Calculated properties

[WC] Hf3TiO8 (C222, no. 21), neutral V_O (site 2 of 3), 36-atom supercell: theoretical widest DOS gap near the Fermi level E_F = 2.544 eV, theoretical HOMO-LUMO energy gap ΔE_HL = 0.262 eV
[LDA] TaTiRu2 (Pmma, no. 51), (100) surface plane, t_film = 8.8 Å: work function = 4.9 eV
[PBE+D3(BJ)] WMo2SnTe8 (Pm, no. 6): volume = 25 Å3/atom
[r2SCAN] Hg3SeTe2 (I-4m2), (100) surface, 9.0 Å film: E_vac − E_CBM = 4.4 eV
[PBE] B2SbAs (P-4m2, no. 115), neutral V_As, 32-atom supercell: maximum local spin moment = 0.092 μB
[PBEsol] antifluorite potassium sulphide, (111) surface plane, t_film = 8.5 Å: surface formation energy = 0.2 J m-2
[PBEsol] Co2Sb (P4/nmm, no. 129): lowest zone-centre optic mode frequency (negative when imaginary) = 101.1 cm-1
[HSEsol] TlIn2P3 (P3m1, no. 156), (11-20) surface plane, t_film = 8.4 Å: theoretical bandgap energy = 1.6 eV
[PBE+D2] GaBNSb (P3m1, no. 156), (11-20) surface plane, t_film = 8.6 Å: D(E) averaged from about 0.2 eV below to about 0.2 eV above E_F = 0.087 states/eV per atom
[HSE06] 2H-SnS2 (P-3m1), sheet, 3 layers: theoretical direct band gap = 2.559 eV; vs measured: bulk SnS2 (CdI2 type (C6), P-3m1): smallest direct gap = 2.88 eV (direct transition, optical absorption)
[MACE-MPA-0 (machine-learned potential)] MgScSe2I (I-4m2): volume = 30 Å3/atom
[LDA] GaAlAsSb (P3m1, no. 156): effective mass of electrons = 0.13 m_e